First-principles data

p(2×2)-O/Ir(111) (0.25 ML, fcc hollow), surface Ir atom (bonded to 9 Ir, and to Cl of the adsorbate; 1.2 Å below the adsorbate-free surface's top heavy atom; one of 3 alike) beside reacted SiMe2Cl2 (split into C2H6ClSi (on Ir and O) and Cl (on Ir)), surface concentration Γ = 0.98 nm⁻²; r²SCAN ΔSCF on r²SCAN+rVV10 geometries (remark: its lab check passed, but had no case like this; other products may be lower); Ir 4f7/2 core-level binding energy relative to EF (calibrated against one experimental peak): 60.43 eV; Ir 4f7/2 CLS relative to the substrate component: -0.38 eV; initial-state Ir 4f7/2 chemical shift referenced to the substrate signal: -0.42 eV; final-state contribution to the Ir 4f7/2 core-level shift relative to the substrate peak: 0.04 eV